a-InGaO (In:Ga = 2:1), O atom (neighbours In at 2.12 Å (which has 6 O), In at 2.15 Å (3 O), In at 2.19 Å (6 O); 3.67 Å from the defect) at an O vacancy (charge 0; the missing O was bonded to 4 In; nearest metals In at 1.8 Å, In at 2.1 Å, In at 2.3 Å, In at 2.7 Å and Ga at 3.7 Å), broadening of 1 eV, energy axis shifted so the ZnO peak matches experiment
functional: r²SCAN with half a core hole
remark: not checked against measurements; a learned potential made the glass
σ_peak (O K-edge absorption, 1st of 3 peaks): 1.04 Mb
σ_abs at O K-edge peak 2 of 3: 0.92 Mb
O K-edge NEXAFS cross section at the 3rd of 3 maxima: 0.51 Mb